Calculated properties

aqueous oxidation of the Si-B bond of SiH2(OH)-BH3⁻ (a cluster model of boron-doped silicon) by H2O2 with HF, concerted oxidation pathway, 3 extra explicit waters, 1 mol L⁻¹ pre-associated etchant
functional: ωB97M-V/SMD//B3LYP-D4
remark: this method missed its lab check; probably too high, as this functional overestimates saddles with a long O-O bond
electronic energy of the transition state relative to the separated reactants (Si-O forms, B-O forms, Si-B breaks, O-O breaks and H transfer): 79.8 kJ/mol